DFT results

Crystal & Symmetry & Case & Method & Remark & Result & experimental value \\
\hline
Pt4Cu5Al & P-1 & - & MACE-MPA-0 (machine-learned potential) & - & Hill-averaged shear modulus G$_{H}$ 57.97 GPa; Hill Young's modulus E$_{H}$ 156.3 GPa; ν$_{H}$ 0.348; polycrystalline P-wave velocity 4.260 km s⁻¹; polycrystalline transverse sound velocity 2.057 km s⁻¹; elastic-constant Debye temperature T$_{D}$ 288.1 K & - \\
Hf$_{2}$Au$_{3}$Cu & - & (110)-oriented film, approx. thickness 7 Å, Hg instead of the outermost Au & GGA-PBEsol & doubtful: the run may have ended in a false, metastable or unconverged electronic or spin state & net magnetic moment μ 0.02 μB per atom & - \\
(10$\bar{1}$0) Sc$_{6}$AgTe$_{2}$ surface & P$\bar{6}$2m, no. 189 & 13.5 Å thick & r2SCAN+rVV10 & - & density of states within about 0.2 eV of the Fermi energy 1.188 states/eV per atom & - \\
Sn6Ge5Si & P3m1 & - & GAM & - & density of states within about 0.4 eV of the Fermi energy 0.162 states/eV per atom & - \\
RbNa2TaSe4 & I-42m & As substituting for Se, 1 in 16 & GGA-PBEsol & - & substitution energy 2.43 eV & - \\
Heusler TmPd2Sn & - & - & HSE & - & calculated band-gap energy 0.00 eV & band gap 0 eV (D0_3 (BiF3 type), a metal, no gap) \\
Ni$_{7}$Si$_{3}$ & C2/m, no. 12 & - & r²SCAN & - & closest atom–atom distance 2.287 Å & - \\
Hf4NiGe4 & C2/m & W substituting for Hf (14-fold site), 1 in 12 & optB88-vdW & doubtful: it includes the strain energy of another functional's geometry & substitution energy 2.46 eV & - \\
MgSc2Zr & P4/mmm & W substituting for Zr, 1 in 8 & r²SCAN & - & lattice constant a 3.249 Å; length of lattice vector c 8.844 Å; average of the 12 shortest interatomic distances from the doping site 3.114 Å; volumetric strain based on volume per atom -2.016 % & - \\
(11$\bar{2}$0) Mg$_{2}$Ag$_{3}$In surface & P$\bar{3}$m1, no. 164 & 7.0 Å thick & GGA-PBEsol & doubtful & density of states within about 0.2 eV of the Fermi energy 0.425 states/eV per atom & - \\
(010) K$_{2}$CuNbSe$_{4}$ surface & Fddd, no. 70 & 10.0 Å thick & HSE & - & calculated band-gap energy 1.83 eV & - \\
(100) Ni$_{4}$Al surface & Imma, no. 74 & 7.6 Å thick & r²SCAN & - & density of states within about 0.2 eV of the Fermi energy 0.873 states/eV per atom; spin polarization P close to the Fermi level -51.34 %; largest single-site spin moment (m$_{max}$) 0.672 Bohr magnetons & - \\
ScAsSe & Pnma & (001) surface, 18.1 Å film & TASK & - & valence band maximum below the vacuum level 4.73 eV & - \\
SrMgZn2 & R-3m & (11-20) surface, 6.9 Å film & HSE & - & calculated band-gap energy 0.00 eV & - \\
(110) Au$_{4}$Ag$_{5}$ surface & I4/mmm, no. 139 & 12.2 Å thick & EAM (force field) & - & surface energy 1.22 J m-2 & - \\
VNi$_{2}$Te$_{3}$ & P2$_{1}$/m, no. 11 & two-dimensional (2D) nanosheet, 2 ML & SOGGA & - & density of states within about 0.2 eV of the Fermi energy 0.652 states/eV per atom & - \\
Sc4BiTe3 & I4/mmm & - & PET-OMat-S (machine-learned potential) & - & average volume per atom 26.1 Å3/atom & - \\
NaBiZr$_{2}$O$_{6}$ & R3, no. 146 & S dopant on an O site (4-fold site), sublattice concentration 1/18 & HSE & - & lattice constant a 5.774 Å; length of lattice vector c 14.56 Å; average of the 4 shortest interatomic distances from the doping site 2.624 Å; volumetric strain based on volume per atom 3.386 % & - \\
Ba4HfRu3O12 & R-3m & - & MACE-MPA-0 (machine-learned potential) & - & bulk modulus K 109 GPa & - \\
beta-MoB2 & R-3m & Cu substituting for Mo, 1 in 8 & r2SCAN-L & - & density of states within about 0.4 eV of the Fermi energy 0.300 states/eV per atom & - \\
Sc6Sn2N & Fm-3m & - & r²SCAN & - & density of states within about 0.4 eV of the Fermi energy 1.030 states/eV per atom & - \\
W3Se2 & I4/mmm & - & optB88-vdW & - & density of states within about 0.4 eV of the Fermi energy 0.748 states/eV per atom & - \\
SiO$_{2}$ & Ibam, no. 72 & Ir dopant on a Si site (site 1 of 2), sublattice concentration 1/12 & r²SCAN & - & total spin moment per cell 1 Bohr magnetons; largest single-site spin moment (m$_{max}$) 0.473 Bohr magnetons & - \\
NaSrBi & - & (10$\bar{1}$0)-oriented film, thickness: approx. 7 Å, indexing: ordered cell, substitution: Ba for outermost Sr & HSE & - & calculated band-gap energy 0.69 eV & - \\